crystal & space group & system & functional & remark & substitution energy [eV] \\
\hline
Ni$_{5}$GaBi & P4/mmm & indium dopant on a bismuth site (In$_{Bi}$), sublattice concentration 1/4 & r2SCAN+SOC & doubtful: it includes the strain energy of another functional's geometry & -0.42 \\